Simulation summary

Formula & Space group & Case & Functional & Remark & Calculated energy gap E$_{g}$ at a shearing strain of 0% [eV] & Calculated energy gap E$_{g}$ at a shearing strain of 1.4% [eV] & Calculated energy gap E$_{g}$ at a shearing strain of 3.5% [eV] & Calculated energy gap E$_{g}$ at a shearing strain of 7% [eV] & Calculated energy gap E$_{g}$ at a shearing strain of 10.5% [eV] & Calculated energy gap E$_{g}$ at a shearing strain of 14% [eV] \\
\hline
boron monophosphide & #216 & shear plane (111), shear direction [1-10], remaining stresses zero & r²SCAN & on a k-mesh that may miss the band edges & 1.41 & 1.25 & 1.00 & 0.56 & 0.09 & 0.00 \\